Simulation summary

With rev-vdW-DF2, we obtain for the reaction hfac* → CF3CCHC(CF3)O* + O* on Al/Cu-terminated θ-CuAl2(101) (hfac: hexafluoroacetylacetonate) (remark: not checked against measurements; the surface itself rearranges) a ΔE of reaction with adsorbates at infinite separation of -1.40 eV. With rev-vdW-DF2 on r2SCAN+rVV10 geometries, we obtain for the reaction Si-O + NH3 → Si-NH2 + H-O of one molecule with one Si-O bond in a-TiSi2O6 (one typical bond, r(Si–O) = 1.6 Å, CN(attacked Si) = 4 O, CN(leaving O) = 1 Si + 2 Ti, θ at O = 100°, 151° relative to the bond) (remark: the same calculation in r2SCAN+rVV10 missed its lab check on reaction energies; a learned potential made the glass; other bonds change too; the search is unsure in glasses with a metal; the attacked bond doesn't fully break; includes a lasting rearrangement of the glass) a ΔEr with respect to the isolated gas molecule and the empty glass host (exothermic if < 0) of 0.57 eV.